Simulation summary

Zn2SSe in R3m; PET-OMat-S (machine-learned potential); mean atomic volume: 21.9 Å3/atom
TlVF4 in C2/c; PBE+U; formation energy from the elements: -2.87 eV/atom
HfZrSi4 in Pmma, +0.5% biaxial strain in the (010) plane; PET-OMAD-S (machine-learned potential); mean atomic volume: 16.2 Å3/atom
LaYBr3Cl3 in P-6, +0.75% biaxial strain in the (0001) plane; DFT-r2SCAN (remark: doubtful); hole conductivity effective mass (directional harmonic mean): 1.064 m0